Calculations on the reaction O-[C4H12NSi]* + Ti(NMe2)4 → O-Ti(NMe2)3* + [C4H12NSi]NMe2 (Ti(NMe2)4 = tetrakis(dimethylamido)titanium) at a full inhibitor layer of bis(dimethylamino)dimethylsilane (bound by SiMe2(NMe2)2 + H* → SiC4H12N* + C2H7N; 2.1 per nm²), less one molecule per cell, on non-crystalline SiO₂ with 4.1 surface OH groups per square nanometer (1.45 nm² cell) with optB88-vdW//r2SCAN+rVV10 (remark: not checked against measurements; a higher saddle may lie on the way; an unconfirmed saddle; one patch of a glass that a learned potential made; the reference layer relaxed to a lower form; the slab has a lower form) yield a transition-state energy (relative to the separated reactants) of 0.45 eV and an activation barrier (from the adsorbed state) of 1.47 eV.